First-principles data

r²SCAN predicts that orthorhombic PbGe5Si2 in Pmm2 has a near-Fermi-level density of states (DOS, window half-width ≈ 0.4 eV) of 0.038 states/eV per atom. rSCAN predicts that rhombohedral Ca2PtGaO6 in R-3 (external pressure of 12 GPa) has a near-Fermi-level density of states (DOS, window half-width ≈ 0.2 eV) of 0.492 states/eV per atom. GGA-PBEsol predicts that TiMoCN in I-4m2 (remark: without LO-TO splitting) has a highest Γ-point phonon frequency of 597 1/cm. r²SCAN gives hafnium lead carbide MAX phase (-1.5% isotropic strain within the (0001) plane) (remark: without LO-TO splitting) a highest Γ-point phonon frequency of 600 1/cm.